DFT results

In3Al2P4Sb (R3m), +3% biaxial strain in the (0001) plane by HSE06 hybrid DFT => cell volume per atom 26.3 Å³ per atom
full-Heusler CrCo$_{2}$Al, +2% isotropic strain within the (001) plane by PBEsol+SOC => magnetic moment 0.75 μB per atom; vs expt.: unstrained CrCo2Al (Fm-3m): saturation moment per atom = 0.325 μB (approximate value, sample possibly site-disordered)